DFT results

- Ta at the Σ7 symmetric tilt grain boundary of bcc Mo with boundary plane (321) and tilt axis [-111], area per solute atom of 0.93 nm²: DFT (r2SCAN) (remark: not checked against measurements) surface segregation energy from a substitutional site in bulk Mo, solute at its most stable site on either fracture surface (negative if bound) 0.03 eV